According to r2SCAN, Ag2Cu in P4/mmm, tetragonal has a density of states within about 0.4 eV of the Fermi level of 0.263 states/eV per atom.
According to r2SCAN, Sc5Co2In4 in Pbam has a density of states within about 0.4 eV of the Fermi level of 0.594 states/eV per atom.
At the PBEsol level, a substitutional zinc impurity at the nickel site (Zn_Ni) in γ′-trinickel aluminide in Pm-3m, cubic (1 in 24) shows a density of states within about 0.4 eV of the Fermi level of 0.954 states/eV per atom, a spin polarisation near the Fermi level of -14.51 %, a net spin moment of the cell of 3.025 μB and a largest spin moment on one atom of 0.188 μB.
According to HSE06, a neutral strontium vacancy (V_Sr) in SrRh2Ga2 in I4/mmm, tetragonal (25-atom cell) has a density of states within about 0.4 eV of the Fermi level of 0.201 states/eV per atom.
At the PBEsol level, Be substituting for Al in B2 RuAl in Pm-3m (3.7% Be) shows a density of states within about 0.4 eV of the Fermi level of 0.768 states/eV per atom.
According to TASK, ThNpO2Se2 in Imma, orthorhombic (remark: doubtful) has a density of states within about 0.4 eV of the Fermi level of 0.289 states/eV per atom and a spin polarisation near the Fermi level of 96.70 %.
According to PBEsol, a neutral zinc vacancy (V_Zn) (14-fold site) in MgCu3Zn9 in P-1, triclinic (26-atom cell) has a density of states within about 0.4 eV of the Fermi level of 0.231 states/eV per atom.
According to r2SCAN, Y3Zn9Al2 in C2/m, monoclinic has a density of states within about 0.4 eV of the Fermi level of 0.419 states/eV per atom.
At the rMS-RPBEl level, Hf3CN2 in P4/mmm shows a density of states within about 0.4 eV of the Fermi level of 0.242 states/eV per atom.
At the HSEsol level, Au substituting for Ni in RuPt2NiAl4 in I4/mmm (1 in 4) shows a density of states within about 0.4 eV of the Fermi level of 0.241 states/eV per atom.
At the HSE06 level, MnV3Cr3Ru in Pmmm (remark: doubtful: a missing or small moment may come from starting with too little spin, or none) shows a density of states within about 0.4 eV of the Fermi level of 0.419 states/eV per atom, a shear modulus (Hill average) of 143.0 GPa and a Young's modulus (Hill average) of 365.6 GPa.
At the LDA level, a neutral Si vacancy (site 4 of 4) in Si2CGe in Pmc21 (32-atom cell) shows a density of states within about 0.4 eV of the Fermi level of 0.202 states/eV per atom.
At the rev-vdW-DF2 level, YTa7Se4 in C2/m, monoclinic (close pair) shows a density of states within about 0.4 eV of the Fermi level of 0.600 states/eV per atom.
At the r2SCAN level, a neutral gallium vacancy (V_Ga) (next to 5 Ga) in BaIrGa6 in P4/mmm, tetragonal (32-atom cell) shows a density of states within about 0.4 eV of the Fermi level of 0.424 states/eV per atom.
According to r2SCAN-L, neutral antisite sulfur on the copper sublattice (S_Cu) in MgCuSnS4 in Imma, orthorhombic (28-atom cell) (remark: doubtful: the cell, or its vacuum, may be too small for this result) has a density of states within about 0.4 eV of the Fermi level of 0.442 states/eV per atom.
According to r2SCAN, a neutral cobalt vacancy (V_Co) (site 1 of 2) in Fe4Co3 in I4/mmm, tetragonal (35-atom cell) has a density of states within about 0.4 eV of the Fermi level of 0.401 states/eV per atom, a spin polarisation near the Fermi level of -35.45 %, a net spin moment of the cell of 83.42 μB and a largest spin moment on one atom of 3.123 μB.